When a native antimony interstitial in cubic Y3Au3Sb4 [I-43d] (at the chemical potential limit most favorable to the defect) is calculated with r²SCAN with HSE06 band edges (remark: further charges may be stable), the defect formation energy ΔH_D,q (q = +1, E_F = E_V) is 2.22 eV and the defect formation energy ΔH_D,q (q = 0, E_F = E_V) is 3.19 eV.

When a substitutional beryllium impurity at the boron site in hexagonal Cs3B6H12Se4Br [P63mc] (Wyckoff 6c, x = 0.44, y = 0.56, z = 0.67, at equilibrium with the competing phases the host would decompose into) is calculated with r²SCAN with HSE06 band edges (remark: further charges may be stable), the defect formation energy ΔH_D,q (q = +1, E_F = E_V) is 0.53 eV and the defect formation energy ΔH_D,q (q = -1, E_F = E_V) is 4.83 eV.

We ran r²SCAN with HSE06 band edges on a hydrogen interstitial defect in monoclinic K2Ag4S3 [C2/m] (at the chemical potential limit most favorable to the defect) (remark: further charges may be stable) and found that its defect formation energy ΔH_D,q (q = +1, E_F = E_V) is 0.66 eV and its defect formation energy ΔH_D,q (q = -1, E_F = E_V) is 2.21 eV.

When a substitutional lithium impurity at the magnesium site in double perovskite Ba2MgMoO6 (at the chemical potential limit most favorable to the defect) is calculated with r²SCAN with HSE06 band edges, the defect formation energy ΔH_D,q (q = -1, E_F = E_V) is 1.62 eV.

We ran r²SCAN with HSE06 band edges on a substitutional zirconium impurity at the yttrium site in hexagonal yttrium trifluoride [P63/m] (at the chemical potential limit most favorable to the defect) and found that its defect formation energy ΔH_D,q (q = +1, E_F = E_V) is -6.52 eV, its defect formation energy ΔH_D,q (q = 0, E_F = E_V) is 1.11 eV, its defect formation energy ΔH_D,q (q = -1, E_F = E_V) is 10.28 eV, its defect formation energy ΔH_D,q (q = -2, E_F = E_V) is 19.82 eV and its defect formation energy ΔH_D,q (q = -3, E_F = E_V) is 29.78 eV.

When a nitrogen-site vacancy in tetragonal Ca3BN3 [P4/mmm] (1c site (0.5, 0.5, 0), most favorable growth conditions for this defect) is calculated with r²SCAN with HSE06 band edges (remark: further charges may be stable), the defect formation energy ΔH_D,q (q = +2, E_F = E_V) is -1.77 eV, the defect formation energy ΔH_D,q (q = +1, E_F = E_V) is -0.89 eV and the defect formation energy ΔH_D,q (q = 0, E_F = E_V) is 0.41 eV.

When an oxygen-site vacancy in CaFe2O4-type BaLa2O4 (4c site (0.49, 0.25, 0.28), most favorable growth conditions for this defect) is calculated with r²SCAN with HSE06 band edges (remark: further charges may be stable), the defect formation energy ΔH_D,q (q = +2, E_F = E_V) is -6.15 eV, the defect formation energy ΔH_D,q (q = +1, E_F = E_V) is -3.06 eV and the defect formation energy ΔH_D,q (q = 0, E_F = E_V) is 1.26 eV.

We ran r²SCAN+rVV10 with HSE06 band edges on an arsenic-site vacancy in tetragonal Al2SbAs [P-4m2] (at the chemical potential limit most favorable to the defect) (remark: further charges may be stable) and found that its defect formation energy ΔH_D,q (q = +2, E_F = E_V) is 2.97 eV, its defect formation energy ΔH_D,q (q = +1, E_F = E_V) is 2.34 eV, its defect formation energy ΔH_D,q (q = 0, E_F = E_V) is 3.04 eV, its defect formation energy ΔH_D,q (q = -1, E_F = E_V) is 3.56 eV and its defect formation energy ΔH_D,q (q = -2, E_F = E_V) is 5.11 eV.